Calculated properties

| crystal | symmetry | case | functional | remark | result |
|---|---|---|---|---|---|
| SrY₂Si₃O₁₀ | P-1, No. 2 | neutral Y monovacancy (VY), 2i, frac. coords. 0.36 0.75 0.99, μ_Y at the Y-rich limit | r²SCAN | - | unrelaxed defect formation energy 17.01 eV |
| CsAuSe₂ | Cmcm, No. 63 | - | r2SCAN+rVV10 | - | Au-site V_zz 21.3 ×10²¹ V/m²; EFG asymmetry parameter η at the Au site 0.46 |
| Ag₅PS₄Cl₂ | Amm2, No. 38 | - | r²SCAN | - | Ag RMS displacement per axis at 298 K 0.222 Å; P RMS displacement per axis at 298 K 0.113 Å; S RMS displacement per axis at 298 K 0.134 Å; Cl RMS displacement per axis at 298 K 0.181 Å |
| BiTiSbO6 | P-31c | at 300 K | r²SCAN | - | frequency at 50% cumulative lattice thermal conductivity 88 1/cm; frequency at 90% cumulative lattice thermal conductivity 359 1/cm |
| CdZn₄S₅ | P3m1, No. 156 | - | r2SCAN + spin-orbit coupling | - | thermoelectric power of the undoped crystal at 900 K with density-of-states scattering -1079 uV/K |
| Cu₄Au₂Ga | Cmmm, No. 65 | - | r²SCAN | - | Au-site V_zz 17.7 ×10²¹ V/m²; EFG asymmetry parameter η at the Au site 0.55; unsigned quadrupole coupling constant (QCC) of Au 234 MHz; maximum gold nuclear quadrupole resonance (NQR) frequency 123 MHz |
| Ni₂TeO₆ | P4₂/mnm, No. 136 | - | r²SCAN | - | Curie temperature (Tc) 287 K; T_MF 565 K; magnon bandwidth W 583 meV; quadratic spin-wave dispersion coefficient 196 meV Å²; micromagnetic exchange constant 1.7 pJ/m |
| Zr₂OsPtSb₂ | I-42d, No. 122 | - | r²SCAN | - | Os-site V_zz 1.11 ×10²¹ V/m²; EFG asymmetry parameter η at the Os site 0.00 |
| beta-Mg₂V₂O₇ | - | N on the O site (N_O), 2i, frac. coords. 0.29 0.58 0.04, growth conditions minimizing the defect's E_form | r2SCAN with HSE06 band edges | further charges may be stable | defect formation energy at the valence band maximum (q = +3) -1.16 eV; defect formation energy at the valence band maximum (q = +2) 0.45 eV |
| Ba₃YPtRuO₉ | C2/m, No. 12 | - | r2SCAN shifted to the HSE06 gap | - | direct optical absorption coefficient α at λ = 589 nm 9.2 per μm |
| Fe2Pt9Ga | P4/mmm | - | r²SCAN | - | Fe-site V_zz -0.54 ×10²¹ V/m² |
| BaMg₄Ag₂Zn | R-3m, No. 166 | - | r²SCAN | - | Zn-site V_zz 0.67 ×10²¹ V/m²; EFG asymmetry parameter η at the Zn site 0.00; unsigned quadrupole coupling constant (QCC) of Zn 1.98 MHz; maximum zinc nuclear quadrupole resonance (NQR) frequency 0.593 MHz |
| Ga₂TiO₅ | Cmcm, No. 63 | - | r²SCAN | - | hole polaron effective mass 3.5 m0 |
| ZnInGaSe2S2 | C2 | - | r²SCAN | - | hole polaron effective mass 0.84 m0 |
| sulphotsumoite (Bi₃Te₂S) | - | - | HSE06 + spin-orbit coupling | - | thermoelectric power of the undoped crystal at 900 K with density-of-states scattering 29 uV/K |
| ScZrAu2Ga2 | P-6m2 | 197Au Mössbauer spectrum | r²SCAN | - | quadrupole splitting ΔE_Q of Au 2.70 mm/s; Au-site V_zz 25.5 ×10²¹ V/m²; EFG asymmetry parameter η at the Au site 0.00 |